Simulation summary

An Au interstitial in monoclinic HfO2 (P21/c) (ground-state structure at each charge state q) was studied in r²SCAN (remark: not checked against measurements), where its lowest diagonal component of the elastic dipole tensor in its principal axes, for charge state +3 and a Fermi level at the valence band edge (positive if it swells the crystal) equals 11.2 eV, its elastic dipole tensor, middle principal component, q = +3, E_F at VBM, positive if the defect expands the lattice equals 20.1 eV and its highest principal component of the elastic dipole tensor, P_max (charge state +3, Fermi level at the valence band maximum, positive for expansion of the host) equals 24.1 eV.
Within HSE06, a complex of a N interstitial and an O interstitial in 4H-CSi (ground-state structure at each charge state q) (remark: not checked against measurements) is found to have a lowest diagonal component of the elastic dipole tensor in its principal axes, for charge state +1 and a Fermi level at the valence band edge (positive if it swells the crystal) of 10.4 eV, an elastic dipole tensor, middle principal component, q = +1, E_F at VBM, positive if the defect expands the lattice of 15.3 eV and a highest principal component of the elastic dipole tensor, P_max (charge state +1, Fermi level at the valence band maximum, positive for expansion of the host) of 49.7 eV.